{"formula": "NaRaRhF6", "sg": "P312", "xc": "r²SCAN", "energy separation ΔE to the next valence band [eV]": 0.00}
{"formula": "V₂CoIrSi₂", "sg": "No. 6", "xc": "r²SCAN", "net magnetic moment μ [Bohr magnetons per atom]": 0.00}